First-principles data

wurtzite AlN, -1% (0001) biaxial strain; HSE06@PBE; calculated band gap: 5.75 eV [lab value: unstrained AlN (P63mc): band gap 6.0 eV (direct)]
rock salt KH, in the RbH lattice; GW (G0W0@PBE); calculated band gap: 5.96 eV